First-principles data

crystal; system; method; remark; result
SiO2 on Si(001) under 1.5% biaxial tension; "Si atom (bonded to 4 O at 1.62 to 1.64 Å; 5.4 Å from the defect's centre; 4.0 Å into the amorphous SiO2 from the interface) at interstitial H (charge +1; 4.7 Å into the amorphous SiO2 from the interface) in a stack"; PBEsol ΔSCF on HSE06 geometries; "atoms' shifts narrowly missed their lab check; one small model of the interface; the frozen core made Si's shifts 12% too large in test molecules"; "core-level Si 2p binding-energy shift (relative to the same atom without the defect) 0.48 eV; initial-state part of the Si 2p shift (relative to the same atom without the defect) 0.49 eV; final-state (screening) part of the Si 2p shift (relative to the same atom without the defect) -0.01 eV"
nitrided SiO2 on 4H-SiC(11-20); "Si atom (bonded to 1 O at 1.62 Å, 1 N at 1.75 Å and 2 C at 1.87 Å; 0.7 Å into the 4H-SiC from the interface) in a stack"; r2SCAN ΔSCF on HSE06 geometries; "atoms' shifts narrowly missed their lab check; one small model of the interface; the frozen core made Si's shifts 12% too large in test molecules"; core-level Si 2p binding-energy shift (relative to the mean line inside the 4H-SiC) 0.97 eV
elemental silicon; complex formed by the O interstitial and a substitutional Au impurity, charge +1, atom: Si with 1 O at 1.63 Å, 2 Si at 2.33 Å and 1 Au at 2.42 Å, 1.6 Å from the defect; r2SCAN ΔSCF; "such values missed their lab check; one k-point can split like atoms by about 0.3 eV; the frozen core may make Si's shifts 10 to 20% too large; less sure, as charge may have moved towards the hole"; "core-level Si 2p binding-energy shift (relative to the perfect crystal) 1.00 eV; final-state (screening) part of the Si 2p shift (relative to the perfect crystal) -0.02 eV"
SiO2/Si0.75Ge0.25(001) system with the in-plane lattice parameter fixed to that of Si; "Si atom (bonded to 3 O at 1.58 to 1.63 Å and 1 F at 1.59 Å; bonded to the added F; 4.4 Å into the amorphous SiO2 from the interface) at an O vacancy with added F (charge -1; 3.8 Å into the amorphous SiO2 from the interface) in a stack"; PBEsol ΔSCF on HSE06 geometries; "atoms' shifts narrowly missed their lab check; one small model of the interface; the alloy is an ordered stand-in; the frozen core made Si's shifts 12% too large in test molecules"; "core-level Si 2p binding-energy shift (relative to the same atom without the defect) 0.06 eV; initial-state part of the Si 2p shift (relative to the same atom without the defect) -0.04 eV; final-state (screening) part of the Si 2p shift (relative to the same atom without the defect) 0.10 eV"